* Ba6As3O (Cmc21): r²SCAN+rVV10 rms displacement of Ba along the a axis at 298 K 0.140 Å, rms displacement of Ba along the b axis at 298 K 0.136 Å, rms thermal displacement of Ba atoms parallel to c at 298 K 0.129 Å, rms displacement of As along the a axis at 298 K 0.142 Å, rms displacement of As along the b axis at 298 K 0.136 Å, rms thermal displacement of As atoms parallel to c at 298 K 0.133 Å